First-principles data

We ran LDA on rescaled PBEsol geometries on the (411) surface of Mo (space group Im-3m) (unreconstructed, vicinal to (211)) (remark: not checked against measurements) and found that its work function is 4.13 eV. As measured, Mo (bcc, Im-3m) has a work function of 4.6 eV. We ran dielectric-dependent range-separated hybrid r²SCAN on an adatom of P on free-standing monolayer 2H-MoSe2 (remark: the same atoms are lower as another defect; such values missed their lab check) and found that its transition level above valence band (+1/0) is 0.60 eV, its transition level below conduction band (+1/0) is 1.83 eV, its transition level relative to the vacuum level (+1/0) is -5.38 eV, its transition level above valence band (0/-1) is 1.91 eV, its transition level below conduction band (0/-1) is 0.53 eV and its transition level relative to the vacuum level (0/-1) is -4.08 eV. We ran DFT-r2SCAN on a Si–vacancy defect pair (Si(As)–Va(As)) in zinc-blende GaAs (charge +2, atom: As with 4 Ga at 2.39 to 2.50 Å, 4.0 Å from the defect) and found that its Bader charge of As (ground state) is -0.66 e and its change in the Bader charge of As (from the perfect crystal) is 0.01 e. We ran r²SCAN-D4//ωB97X-D3(BJ) on the electron-impact fragmentation of ReO2F2 gas into the cation ReO2F⁺ and the atomic anion F⁻ (remark: not checked against measurements) and found that its thermochemical threshold energy at 0 K is 11.17 eV. We ran r²SCAN+rVV10//rev-vdW-DF2 on surface-bound CH3CHCHC(CH3)O on silicon-terminated CoSi2(111) (remark: the same calculation in rev-vdW-DF2 missed its lab check) and found that its adsorption energy (negative if bound) is -2.07 eV and its formation energy (against CH4(g), H2O(g) and H2(g)) is 4.01 eV. When the gas-phase reaction InMe2(dmp) + H2O → InMe(OH)(dmp) + CH4 (dmp: 3-dimethylaminopropyl) is calculated with ωB97M-V//PBE0-D3(BJ) (remark: not checked against measurements; the barrier from the reactants' complex may be much higher), the activation enthalpy at 298 K (one step, from separated reactants) is 65.1 kJ/mol, the Gibbs energy of activation at 298 K and 1 bar (one step, from separated reactants) is 110 kJ/mol, the Gibbs energy of activation at 500 K and 1 bar (one step, from separated reactants) is 141 kJ/mol and the Gibbs energy of activation at 700 K and 1 bar (one step, from separated reactants) is 172 kJ/mol. When cation-codoped polar orthorhombic Hf0.5Zr0.5O2 containing Y (12.5% of cation sites) and W (6.25% of cation sites) (stress-free, one Hf13Zr13Y4W2O64 SQS, monodomain, 1 = long axis, 3 = polarization direction with fluorite as the nonpolar reference) is calculated with DFT-HSE06 (remark: not checked against measurements), the piezoelectric constant e33 is -1.61 C/m², the piezoelectric constant e31 is -2.49 C/m², the piezoelectric constant e32 is -1.62 C/m², the piezoelectric constant e15 is -0.42 C/m² and the piezoelectric constant e24 is 0.41 C/m². When gaseous TaCl5 (name: tantalum pentachloride) is calculated with ωB97M-V without VV10//ωB97X-D3(BJ) (remark: not checked against measurements), the mean static electronic polarizability is 17.2 Å³. When a B–B defect pair (B(C)–B(C)) in 4H-SiC (4H polytype, charge state +1, S = 1/2, both on quasi-cubic C sites, approximately C1 symmetry) is calculated with DFT-HSE06 (remark: probably depends on the cell's size), the net spin on all the B atoms is 0.23 electrons, the net spin on all the C atoms is 0.65 electrons and the net spin on all the Si atoms is 0.12 electrons. When H loss from adsorbed cyclo[CCCHCHCH] to give adsorbed cyclo[CCCCHCH] and adsorbed H on Sc/Si-terminated ScSi(010) (axes ordered c < a < b) is calculated with optB88-vdW//rev-vdW-DF2 (remark: not checked against measurements), the reaction energy (each species adsorbed separately) is 0.20 eV. When Si-site Ge in low quartz (SiO2) (charge -1, spin 1/2, about C1 symmetry, nucleus: Si with 4 O at 1.58 to 1.63 Å, 3.22 Å from the atom with the most spin) is calculated with DD-PBE0 on HSE06 geometries (remark: a lower, rearranged state exists), the net spin on the atom (in its Voronoi cell) is 0.004 electrons. When cubic Ir (space group Fm-3m) ((111)[11-2] shear loading, all other σ_ij = 0) is calculated with DFT-r2SCAN (remark: past the first instability in r2SCAN), the volume change (at 12.2% shear strain) is 0.8 %, the volume change (at 14% shear strain) is 1.0 %, the volume change (at 15% shear strain) is 1.2 % and the volume change (at 17.5% shear strain) is 1.5 %. When the Cu_W substitutional defect at the (114) symmetric [1-10]-tilt grain boundary in C11b WSi2 (1 solute atom per 0.82 nm²) is calculated with DFT-PBEsol (remark: not checked against measurements), the segregation energy from a substitutional site in bulk WSi2 (negative if bound) (most stable site) is -1.51 eV. We ran CCSD(T)//ωB97X-D3(BJ) on the gas-phase reaction e + GeH2F → GeH2 + F⁺ + 2e (remark: not checked against measurements) and found that its thermochemical threshold energy at 0 K is 21.52 eV. When H2O adsorbed on a full inhibitor layer of butanethiol (bound by BuSH + OH* → C4H9S* + H2O; 3.0 per nm²) on hydroxylated monoclinic ZrO2(-111), with 4.5 bridging OH per nm² (1.33 nm² cell) is calculated with optB88-vdW//r²SCAN+rVV10 (remark: r2SCAN+rVV10 missed its lab check on layers' densities and losses), the molecular adsorption energy (negative if bound) is -0.86 eV. We ran r²SCAN-D4//ωB97X-D3(BJ) on e + SnCl2I2 → Cl + SnClI2+ + 2e (dissociative ionization, gas phase) (remark: not checked against measurements) and found that its thermochemical threshold energy at 0 K is 11.39 eV.